Q: What does r²SCAN on HSE06 geometries give for Si substituting for Hf paired with an O interstitial in ferroelectric orthorhombic hafnium(IV) oxide (charge -1, spin 1/2, about C1 symmetry, nucleus: O with 3 Hf at 2.03 to 2.14 Å, 4.55 Å from the atom with the most spin) (remark: this charge is never the stable one; the electron may be partly the host's own)?
A: The ¹⁷O CQ is 1.64 MHz and the Voronoi atomic spin population ρ is 0.020 electrons.